Formula & Symmetry & Case & Functional & Volume [Å³/atom] \\
\hline
Cs3Ag2I & P4/mmm & -3% uniaxial strain along [100] & r2SCAN & 45.3 \\
monoclinic BaLaNiAsO6 & Cm & - & CHGNet 0.3.0 (machine-learned potential) & 12.6 \\
monoclinic Mg3MoN4 & C2/m & - & HSE06 & 12.1 \\
RePdO4 & P21/c & - & SevenNet-l3i5 (machine-learned potential) & 11.6 \\
orthorhombic Cd2STe & Amm2 & - & rev-vdW-DF2 & 26.0 \\
Y3InN & Pm-3m & - & SevenNet-l3i5 (machine-learned potential) & 22.5 \\
orthorhombic Lu2Al3P3S3 & Pmm2 & - & PET-OMat-S (machine-learned potential) & 25.4 \\
trigonal NiAgB2F8 & P-3m1 & - & PBEsol & 13.2 \\